formula	space group	functional	magnetic moment per atom [Bohr magnetons per atom]
RbZnScSe3	#63	r²SCAN	0.00
Y2AuS	#63	r²SCAN	0.00